When glassy C-B-Si (38 at.% B and 19 at.% Si, balance C, 2.527 g/cm3) is calculated with r2SCAN+rVV10 (remark: a learned potential made the glass), the Cahill-Pohl minimum thermal conductivity at 300 K is 1.7 W m⁻¹ K⁻¹, the high-temperature amorphous limit of thermal conductivity (Cahill–Pohl) is 3.1 W m⁻¹ K⁻¹, the longitudinal sound velocity v_l is 11.4 km s⁻¹ and the shear sound velocity is 6.85 km s⁻¹.

We ran r2SCAN+rVV10 on amorphous Si79Al15P6 oxide (remark: a learned potential made the glass) and found that its dens. is 2.295 g/cm³, its elastic modulus is 68.655 GPa, its mean cation coordination number is 4.000, its average bond distance is 1.634 Å and its ΔE_form is -2.934 eV/atom.

When glassy La₀.₃₁Zr₀.₃₁Y₀.₂Ta₀.₁₈O₁.₈₄ is calculated with r2SCAN+rVV10 (remark: a learned potential made the glass; this method failed its lab check; its conductivities tend to be low), the Allen-Feldman thermal conductivity at 300 K is 0.797 W m⁻¹ K⁻¹ and the thermal diffusivity at 300 K is 0.347 mm²/s.

When amorphous Sn75Zn18Ga7 oxide is calculated with r2SCAN (remark: a learned potential made the glass), the dielectric constant κ (static) is 13.993.

We ran r2SCAN+rVV10 on glassy Zn₀.₅₉Si₀.₂₁W₀.₂O₁.₆₁ (remark: a learned potential made the glass; this method failed its lab check; its conductivities tend to be low) and found that its Allen-Feldman thermal conductivity at 300 K is 0.587 W m⁻¹ K⁻¹ and its thermal diffusivity at 300 K is 0.255 mm²/s.

When glassy B₀.₇Na₀.₃O₁.₂ is calculated with r2SCAN+rVV10 (remark: a learned potential made the glass), the average B Born effective charge Z* is 2.12 e, the average Na Born effective charge Z* is 1.09 e and the average O Born effective charge Z* is -1.51 e.

We ran r2SCAN+rVV10 on glassy Sn₀.₇W₀.₁₉Zn₀.₁₁O₂.₀₈ (remark: a learned potential made the glass) and found that its dens. is 6.680 g/cm³, its elastic modulus is 114.476 GPa, its mean cation coordination number is 5.712, its average bond distance is 2.025 Å and its ΔE_form is -1.842 eV/atom.

We ran r2SCAN+rVV10 on glassy silicon yttrium oxynitride (Y/(Si+Y) = 0.29, N/(N+O) = 0.39) (remark: a learned potential made the glass) and found that its mass density ρ_m is 3.55 g/cm³.

We ran HSE06 on an O vacancy in glassy O-Hf (33.3 at.% Hf, balance O) (remark: this method failed its lab check; a learned potential made the glass) and found that its standard deviation of the (+2/+1) trap level above E_V among sites is 0.34 eV, its standard deviation of the (+1/0) trap level above E_V among sites is 0.27 eV, its standard deviation of the (0/-1) trap level above E_V among sites is 0.27 eV, its standard deviation of the (-1/-2) trap level above E_V among sites is 0.39 eV, its standard deviation of the (+2/0) trap level above E_V among sites is 0.26 eV and its standard deviation of the (0/-2) trap level above E_V among sites is 0.23 eV.

We ran r2SCAN+rVV10 on glassy Al₀.₇₆La₀.₁₆Ti₀.₀₈O₁.₅₄ (remark: a learned potential made the glass) and found that its ε_∞ is 3.26 and its static dielectric constant κ is 12.7.

We ran HSE06 on Nb on Hf's site in amorphous HfAl2O5 (mean over sites) (remark: this method failed its lab check; a learned potential made the glass) and found that its effective correlation energy U_eff at q = 0 is 1.00 eV.

We ran a learned potential on amorphous Ge31As8Se61 and found that its dens. is 4.161 g/cm³, its number density of atoms is 32.680 atoms/nm³ and its ⟨r⟩ is 2.706.